Simulation summary

- Co(tmeda)(C2H5)Cl adsorbed on Al/Co-terminated CoAl(110), tmeda: tetramethylethylenediamine: rev-vdW-DF2 (remark: the program warned about an electronic state; some starts fell apart, so it may be short-lived) net Bader charge on the adsorbate -0.90 e, work function change on adsorption (one adsorbate per 1.6 nm²) -1.49 eV, highest harmonic wavenumber of the adsorbate 3063 cm-1
- GaMe2Cl adsorbed on α-cristobalite SiO2(101) with 4.9 single silanols per nm², non-dissociative adsorption, θ = 0.61 nm⁻²: r2SCAN+rVV10 net Bader charge on the adsorbate 0.00 e, vacuum level shift on adsorption 0.10 eV